formula	symmetry	system	functional	result
Ca1 K1 O4 V1	P2_1/c	temperature: 300	Boltzmann equation in PET-MAD, on a structure that the potential relaxed and DFT didn't	Tr(κ_L)/3 at 300 K (BTE, ML interatomic potential) 1.00 W m-1 K-1; MLIP-BTE lattice thermal conductivity κ_L in the best-conducting direction at 300 K 1.29 W m-1 K-1; lowest principal lattice thermal conductivity (LTC) at 300 K from a phonon BTE calculation with a machine learning potential (MLP) 0.77 W m-1 K-1; ratio of κ_L along the most conductive direction to that along the least conductive at 300 K (Boltzmann transport, ML interatomic potential) 1.67; direction-averaged LTC in the isotopically pure limit at 300 K (MLP-based phonon BTE) 1.00 W m-1 K-1; mean ratio of phonon linewidth to phonon frequency at 300 K from the Boltzmann equation with MLIP force constants 6.14 %
O4 Ti1 Zn2	Imma	-	r2SCANh	electronic contribution to the dielectric constant 4.59; lowest optical phonon frequency at Γ 21 cm⁻¹; maximum zone-center phonon frequency with LO-TO splitting 753 cm⁻¹
Al4Si3O12	C2/m	-	DFT-HSE06	calculated energy gap 6.58 eV
As3 Bi1 Cu3 La3	R3c	-	DFT-HSE06	calculated minimum direct band gap 0.49 eV
Cs1 Ga3 Lu4 O15 Sn2	P3	-	r2SCANh	electronic contribution to the dielectric constant 3.20; lowest optical phonon frequency at Γ 26 cm⁻¹; maximum zone-center phonon frequency with LO-TO splitting 713 cm⁻¹
Tc1 Zr4	I4/m	-	DFT-r2SCAN	magnetic moment per atom 0.00 Bohr magnetons per atom
Al1 Ga2 Hf1	P4/mmm	-	DFT-r2SCAN	average volume per atom 16.7 Å³/atom
Cd1 O1 Ti3	Pm-3m	-	DFT-r2SCAN	maximum magnetic moment on an individual atom 0.51 μ_B; volume magnetization μ_0M 0.00 T; magnitude of the spin polarization at the Fermi level 0.00 %; energy of the lowest non-ferromagnetic order relative to the ferromagnetic state -9 meV per magnetic atom
Bi1 Ga1 Na1 Sb3	Pnma	-	r2SCAN+rVV10	magnetic moment per atom 0.00 Bohr magnetons per atom
Ag1 Cs1 Si1 Te3	P2_13	-	r2SCAN+rVV10	heat of formation -0.41 eV atom⁻¹
ZnGaAs3	Pnn2	-	DFT-HSE06	calculated minimum direct band gap 1.50 eV
F6 Mg1 Pd1	R-3	-	r2SCAN with the gap of HSE06, with independent particles	extinction coefficient k of the film at 193 nm 0.96; film refractive index at 193 nm 2.07